Calculated properties

Formula; Space group; Method; L*; Color coordinate a*; b* value; Chroma C*
YZrSi₂; Amm2; DFT (r2SCAN); 72; 1; -2; 2
HfIr₆Ga₅; Immm; DFT (r2SCAN); 75; 1; 5; 5
BaAg₂GeTe₄; I222; r2SCAN+rVV10; 67; -6; 3; 7
Ni3B; I-4; DFT (r2SCAN); 81; 2; 8; 8
BaPt₅Ga₂; Immm; DFT (r2SCAN); 81; 0.00; -1; 1
Hf₃Zr₃GeSb₂; P6̄2m; DFT (r2SCAN); 82; -7; 19; 20
SrPdGaAl; R3m; DFT (r2SCAN); 75; -1; 18; 18
BaPt₂GaGe; I4mm; DFT (r2SCAN); 72; 7; 7; 10
SrMg8Al4; I4/mmm; DFT (r2SCAN); 91; 0.00; -1; 1
PdGaSi; F4̄3m; DFT (r2SCAN); 74; 6; -8; 10
PtBi₄; I4₁/a; r2SCAN+rVV10; 82; 1; -1; 2
Mg₂WB₆; P6/mmm; DFT (r2SCAN); 65; -5; -7; 9